First-principles data

PBEsol predicts that CGaTaTi (P3̄m1) has a formation energy per atom of -0.72 eV atom⁻¹. MACE-MPA-0 (machine-learned potential) gives Pt₃S₈W (C2/m) (remark: doubtful: it includes the strain energy of another functional's geometry) a formation energy per atom of -0.30 eV atom⁻¹.